V$_{4}$MoFe (#123)
functional: r²SCAN
ρλ figure of merit along the worst transport axis: 26.9 ×10⁻¹⁶ Ω m²

Rh$_{3}$IrB$_{3}$ (#148)
functional: r²SCAN
ρλ figure of merit along the worst transport axis: 17.1 ×10⁻¹⁶ Ω m²

Pd$_{14}$GaSn (#123)
functional: r²SCAN
ρλ figure of merit along the worst transport axis: 10.1 ×10⁻¹⁶ Ω m²

Dy$_{2}$Zn$_{17}$ (#194)
functional: r²SCAN
ρλ figure of merit along the worst transport axis: 21.7 ×10⁻¹⁶ Ω m²